DFT results

According to r2SCAN on HSE06 geometries, an Ir<sub>i</sub> center in gallium arsenide (charge +2, spin 1/2, about Cs symmetry, nucleus: As with 1 Ir at 2.42 Å and 3 Ga at 2.47 to 2.51 Å, 2.42 Å from the atom with the most spin, mean of 2 alike) has an eQV_zz/h at the ⁷⁵As nucleus of 55.9 MHz and a spin-up minus spin-down electron count in the atom's Voronoi cell of 0.044 electrons.